First-principles data

Formula	Case	Functional	Remark	Result
p-OSG (SiCOH) with 2 CH3 per 3 Si (cell composition Si27C18O45H54)	reaction Si-O + HF → Si-F + H-O of one molecule with one Si-O bond, at the saddle point, single site chosen for low TS energy (bond length 1.64 Å, attacked Si bound to 3 O and 1 C, leaving O bound to 2 Si at 128° to the reacting bond)	r²SCAN+rVV10	the glass is a bond-switching model	wavenumber of the imaginary mode with the remaining glass immobilised 279 cm⁻¹; leaving-group distance d(Si–O_lg) at the attacked Si 1.80 Å; distance between the attacked Si and the F of the molecule 2.00 Å; F(molecule)–H(transferred) distance 1.34 Å; O(leaving)–H(transferred) distance 1.07 Å
borophosphosilicate glass with three B and two P to 14 Si (modelled as Si28B6P4O75)	reaction B-O + NH3 → B-NH2 + H-O of one molecule with one B-O bond, at one 1.35 Å bond picked as typical, with the attacked B bonded to 3 O, and the leaving O to 1 B and 1 Si at an angle of 149° to the bond, at the transition state	r²SCAN+rVV10	the glass is a bond-switching model	wavenumber of the imaginary mode with the remaining glass immobilised 693 cm⁻¹; leaving-group distance d(B–O_lg) at the attacked B 1.78 Å; distance between the attacked B and the N of the molecule 1.53 Å; N(molecule)–H(transferred) distance 1.42 Å; O(leaving)–H(transferred) distance 1.11 Å
hydrogenated amorphous silicon carbonitride (a-SiCN:H, 39 at.% H, Si36N22C28H54 cell)	reaction Si-N + H2S → Si-SH + H-N of one molecule with one Si-N bond, at one 1.79 Å bond picked for a low product, with the attacked Si bonded to 4 N, and the leaving N to 3 Si at angles of 112° and 127° to the bond, at the transition state	r²SCAN+rVV10	the glass is a bond-switching model	wavenumber of the imaginary mode with the remaining glass immobilised 1261 cm⁻¹; leaving-group distance d(Si–N_lg) at the attacked Si 1.94 Å; distance between the attacked Si and the S of the molecule 2.38 Å; S(molecule)–H(transferred) distance 1.67 Å; N(leaving)–H(transferred) distance 1.38 Å
hydrogenated amorphous silicon carbide (a-SiC:H, 42 at.% H, Si40C44H60 cell)	reaction Si-H + H2 → Si-H + H2 of one molecule with one Si-H bond, at one 1.47 Å bond picked for a low transition state, with the attacked Si bonded to 1 H and 3 C, and the leaving H to 1 Si, at the transition state	r²SCAN+rVV10	the glass is a bond-switching model; other bonds change too	wavenumber of the imaginary mode with the remaining glass immobilised 1345 cm⁻¹; leaving-group distance d(Si–H_lg) at the attacked Si 1.72 Å; distance from the molecule-derived attacking H to the attacked Si site 1.76 Å; distance between the attacking H of the molecule and the transferred H 1.08 Å; r(H···H) between the transferring and leaving atoms 1.02 Å
silicon-rich hydrogenated amorphous silicon nitride (SiN:H) with 13% H (modelled as Si52N56H16)	reaction Si-H + HF → Si-F + H2 of one molecule with one Si-H bond, at one 1.47 Å bond picked as typical, with the attacked Si bonded to 1 H and 3 N, and the leaving H to 1 Si, at the transition state	r²SCAN+rVV10	the glass is a bond-switching model	wavenumber of the imaginary mode with the remaining glass immobilised 750 cm⁻¹; leaving-group distance d(Si–H_lg) at the attacked Si 1.65 Å; distance between the attacked Si and the F of the molecule 2.07 Å; F(molecule)–H(transferred) distance 1.18 Å; r(H···H) between the transferring and leaving atoms 0.99 Å